[MoO₂(C₆H₄O₂)₂]²⁻ dianion in the aqueous phase, distorted octahedral, singlet, ligand bound by 4 phenolic O; ligand, in any protonation state: catecholate
functional: B3LYP-D4/C-PCM with no outer waters
zero-point energy: 472.2 kJ/mol
coordination number of Mo: 6